Computed values

ScU4N5 [R-3m]; r2SCAN meta-GGA; average surface energy of the equilibrium crystal shape 1.456 J m⁻²; flatness of the Wulff polyhedron 1; elongation of the equilibrium crystal shape 1.02; E_form (5 nm NP) -1.445 eV atom⁻¹
Tb2In3Pb3 [P4mm]; r2SCAN+rVV10; average surface energy of the equilibrium crystal shape 0.77 J m⁻²; flatness of the Wulff polyhedron 1.11; elongation of the equilibrium crystal shape 1; equilibrium morphology sphericity 0.93; E_form (5 nm NP) -0.321 eV atom⁻¹
Zn₂Ga₂O₅ [P6₃/mmc], face: (1 0 6); r2SCAN meta-GGA; average surface energy of the equilibrium crystal shape 1.18 J m⁻²; flatness of the Wulff polyhedron 1; elongation of the equilibrium crystal shape 1.69; equilibrium morphology sphericity 0.91; E_form (5 nm NP) -1.734 eV atom⁻¹; relative area of the {106} form in the equilibrium morphology 20 %
HfGa [Pnma]; r2SCAN meta-GGA; average surface energy of the equilibrium crystal shape 1.88 J m⁻²; fraction of the Wulff shape covered by the predominant {hkl} family 30 %; flatness of the Wulff polyhedron 1.06; elongation of the equilibrium crystal shape 1; equilibrium morphology sphericity 0.93; E_form (5 nm NP) -0.325 eV atom⁻¹
Hf5TaC4 [C2/m]; r2SCAN meta-GGA; average surface energy of the equilibrium crystal shape 1.851 J m⁻²; fraction of the Wulff shape covered by the predominant {hkl} family 55 %; flatness of the Wulff polyhedron 1.08; elongation of the equilibrium crystal shape 1.07; equilibrium morphology sphericity 0.84; E_form (5 nm NP) -0.577 eV atom⁻¹
HfZr [P-6m2]; r2SCAN meta-GGA; average surface energy of the equilibrium crystal shape 1.98 J m⁻²; fraction of the Wulff shape covered by the predominant {hkl} family 29 %; flatness of the Wulff polyhedron 1.068; elongation of the equilibrium crystal shape 1; equilibrium morphology sphericity 0.97; E_form (5 nm NP) 0.331 eV atom⁻¹
Ta₃Nb [P4/mmm]; r2SCAN meta-GGA; average surface energy of the equilibrium crystal shape 2.54 J m⁻²; flatness of the Wulff polyhedron 1.01; elongation of the equilibrium crystal shape 1; equilibrium morphology sphericity 0.95; E_form (5 nm NP) 0.359 eV atom⁻¹
antiperovskite Sc3InN [Pm-3m]; DFT (PBEsol); average surface energy of the equilibrium crystal shape 1.70 J m⁻²; fraction of the Wulff shape covered by the predominant {hkl} family 58 %; flatness of the Wulff polyhedron 1; elongation of the equilibrium crystal shape 1; equilibrium morphology sphericity 0.93; E_form (5 nm NP) -0.999 eV atom⁻¹
KBaBiO₄ [P4/nmm]; r2SCAN+rVV10; average surface energy of the equilibrium crystal shape 0.59 J m⁻²; fraction of the Wulff shape covered by the predominant {hkl} family 53 %; flatness of the Wulff polyhedron 2.14; elongation of the equilibrium crystal shape 1; equilibrium morphology sphericity 0.80; E_form (5 nm NP) -1.786 eV atom⁻¹
Ag3PS4 [Pmn21]; r2SCAN+rVV10; average surface energy of the equilibrium crystal shape 0.38 J m⁻²
Zn4Se3S [I-42m]; r2SCAN+rVV10; average surface energy of the equilibrium crystal shape 0.58 J m⁻²; fraction of the Wulff shape covered by the predominant {hkl} family 67 %; flatness of the Wulff polyhedron 1.011; elongation of the equilibrium crystal shape 1; equilibrium morphology sphericity 0.91; E_form (5 nm NP) -0.756 eV atom⁻¹
Ti₂WPd [Fm3̄m]; r2SCAN meta-GGA; average surface energy of the equilibrium crystal shape 2.54 J m⁻²; fraction of the Wulff shape covered by the predominant {hkl} family 53.5 %; flatness of the Wulff polyhedron 1; elongation of the equilibrium crystal shape 1; equilibrium morphology sphericity 0.97; E_form (5 nm NP) 0.031 eV atom⁻¹
Ti₂V₂C₃ [R3̄m]; r2SCAN meta-GGA; average surface energy of the equilibrium crystal shape 2.22 J m⁻²; fraction of the Wulff shape covered by the predominant {hkl} family 68 %; flatness of the Wulff polyhedron 1; elongation of the equilibrium crystal shape 1.02; equilibrium morphology sphericity 0.88; E_form (5 nm NP) -0.604 eV atom⁻¹
Tl₂LaAg₂Te₄ [C2/m]; r2SCAN+rVV10; average surface energy of the equilibrium crystal shape 0.40 J m⁻²; fraction of the Wulff shape covered by the predominant {hkl} family 28 %; flatness of the Wulff polyhedron 1.488; elongation of the equilibrium crystal shape 1.13; equilibrium morphology sphericity 0.89; E_form (5 nm NP) -0.568 eV atom⁻¹
BiInO₂ [P6₃/mmc], face: (0 0 1); DFT (PBEsol); average surface energy of the equilibrium crystal shape 0.77 J m⁻²; fraction of the Wulff shape covered by the predominant {hkl} family 52 %; flatness of the Wulff polyhedron 1; elongation of the equilibrium crystal shape 1.27; equilibrium morphology sphericity 0.93; E_form (5 nm NP) -1.154 eV atom⁻¹
Ti₂ZnN MAX phase; r2SCAN meta-GGA; average surface energy of the equilibrium crystal shape 1.944 J m⁻²; fraction of the Wulff shape covered by the predominant {hkl} family 46 %; flatness of the Wulff polyhedron 1; elongation of the equilibrium crystal shape 1.15; equilibrium morphology sphericity 0.94; E_form (5 nm NP) -0.937 eV atom⁻¹
FeCo5 [P-3m1]; r2SCAN meta-GGA; average surface energy of the equilibrium crystal shape 2.59 J m⁻²; flatness of the Wulff polyhedron 1; elongation of the equilibrium crystal shape 1; equilibrium morphology sphericity 0.96; E_form (5 nm NP) 0.160 eV atom⁻¹
CaCuIn₃ [Pmma]; r2SCAN+rVV10; average surface energy of the equilibrium crystal shape 0.917 J m⁻²; fraction of the Wulff shape covered by the predominant {hkl} family 34 %; flatness of the Wulff polyhedron 1.05; elongation of the equilibrium crystal shape 1.01; equilibrium morphology sphericity 0.95; E_form (5 nm NP) -0.201 eV atom⁻¹
Nb₄AlC₃ MAX phase; r2SCAN meta-GGA; average surface energy of the equilibrium crystal shape 2.31 J m⁻²; fraction of the Wulff shape covered by the predominant {hkl} family 45 %; flatness of the Wulff polyhedron 1; elongation of the equilibrium crystal shape 1.17; equilibrium morphology sphericity 0.93; E_form (5 nm NP) -0.409 eV atom⁻¹
CeCoGe [P4/nmm]; DFT (PBEsol); average surface energy of the equilibrium crystal shape 1.03 J m⁻²; fraction of the Wulff shape covered by the predominant {hkl} family 38 %; flatness of the Wulff polyhedron 1.832; elongation of the equilibrium crystal shape 1; equilibrium morphology sphericity 0.86; E_form (5 nm NP) -0.414 eV atom⁻¹
LaPS [Pnma]; r2SCAN+rVV10; average surface energy of the equilibrium crystal shape 0.84 J m⁻²; fraction of the Wulff shape covered by the predominant {hkl} family 35 %; flatness of the Wulff polyhedron 1.06; elongation of the equilibrium crystal shape 1.4; equilibrium morphology sphericity 0.88; E_form (5 nm NP) -1.760 eV atom⁻¹
CrB-type VB [Cmcm]; r2SCAN meta-GGA; average surface energy of the equilibrium crystal shape 3.767 J m⁻²; fraction of the Wulff shape covered by the predominant {hkl} family 53 %; flatness of the Wulff polyhedron 1.03; elongation of the equilibrium crystal shape 1.05; equilibrium morphology sphericity 0.93; E_form (5 nm NP) -0.647 eV atom⁻¹
chalcopyrite MgSiP2 [I-42d], face: (2 1 1); r2SCAN+rVV10; average surface energy of the equilibrium crystal shape 1.04 J m⁻²; fraction of the Wulff shape covered by the predominant {hkl} family 56 %; flatness of the Wulff polyhedron 1.05; elongation of the equilibrium crystal shape 1; equilibrium morphology sphericity 0.92; E_form (5 nm NP) -0.342 eV atom⁻¹
Nb2Cu [I4/mmm]; r2SCAN meta-GGA; average surface energy of the equilibrium crystal shape 2.205 J m⁻²; fraction of the Wulff shape covered by the predominant {hkl} family 29 %; flatness of the Wulff polyhedron 1.09; elongation of the equilibrium crystal shape 1; equilibrium morphology sphericity 0.97; E_form (5 nm NP) 0.446 eV atom⁻¹
MgScAlO4 [P21/m]; r2SCAN+rVV10; average surface energy of the equilibrium crystal shape 1.10 J m⁻²; fraction of the Wulff shape covered by the predominant {hkl} family 45 %; flatness of the Wulff polyhedron 1.57; elongation of the equilibrium crystal shape 1.11; equilibrium morphology sphericity 0.81; E_form (5 nm NP) -3.338 eV atom⁻¹
rutile-type RuO₂; r2SCAN meta-GGA; average surface energy of the equilibrium crystal shape 1.411 J m⁻²; fraction of the Wulff shape covered by the predominant {hkl} family 55 %; flatness of the Wulff polyhedron 1; elongation of the equilibrium crystal shape 1.19; equilibrium morphology sphericity 0.89; E_form (5 nm NP) -1.069 eV atom⁻¹
orthorhombic Bi2Se3 [Pnma]; r2SCAN+rVV10; average surface energy of the equilibrium crystal shape 0.34 J m⁻²; fraction of the Wulff shape covered by the predominant {hkl} family 41 %; flatness of the Wulff polyhedron 1.37; elongation of the equilibrium crystal shape 1.411; equilibrium morphology sphericity 0.85; E_form (5 nm NP) -0.341 eV atom⁻¹
LaMn2Si2 [I4/mmm]; DFT (PBEsol); average surface energy of the equilibrium crystal shape 1.74 J m⁻²; flatness of the Wulff polyhedron 1.24; elongation of the equilibrium crystal shape 1; equilibrium morphology sphericity 0.95; E_form (5 nm NP) -0.305 eV atom⁻¹
KCuTe₂ [P2₁/c]; r2SCAN+rVV10; average surface energy of the equilibrium crystal shape 0.296 J m⁻²; fraction of the Wulff shape covered by the predominant {hkl} family 26 %; flatness of the Wulff polyhedron 1.24; elongation of the equilibrium crystal shape 1.03; equilibrium morphology sphericity 0.92; E_form (5 nm NP) -0.423 eV atom⁻¹
V₇Ga [I4/mmm], face: (0 0 1); DFT (PBEsol); average surface energy of the equilibrium crystal shape 2.57 J m⁻²; flatness of the Wulff polyhedron 1.08; elongation of the equilibrium crystal shape 1; equilibrium morphology sphericity 0.97; E_form (5 nm NP) 0.191 eV atom⁻¹; relative area of the {001} form in the equilibrium morphology 13 %
Na3Au2Sn [Fd-3m]; r2SCAN meta-GGA; average surface energy of the equilibrium crystal shape 0.38 J m⁻²; flatness of the Wulff polyhedron 1; elongation of the equilibrium crystal shape 1; equilibrium morphology sphericity 0.90; E_form (5 nm NP) -0.206 eV atom⁻¹
MoP₂ [Cmc2₁], face: (0 1 0); r2SCAN meta-GGA; average surface energy of the equilibrium crystal shape 1.60 J m⁻²; fraction of the Wulff shape covered by the predominant {hkl} family 38 %; flatness of the Wulff polyhedron 1.15; elongation of the equilibrium crystal shape 1.01; equilibrium morphology sphericity 0.92; E_form (5 nm NP) -0.366 eV atom⁻¹